Calculated properties

formula & symmetry & system & method & remark & isotropic ¹¹⁹Sn hyperfine coupling constant A$_{iso}$ [MHz] & anisotropic ¹¹⁹Sn hyperfine coupling constant b (A∥ = a + 2b) [MHz] \\
\hline
rutile SnO$_2$ & P4$_2$/mnm & Zn dopant on a Sn site, charge -1, spin 1/2, about Cs symmetry, nucleus: Sn with 6 O at 2.02 to 2.09 Å, 4.82 Å from the atom with the most spin, mean of 2 alike & r2SCAN on HSE06 geometries & the isotropic part lacks core polarization & 31.0 & -0.59 \\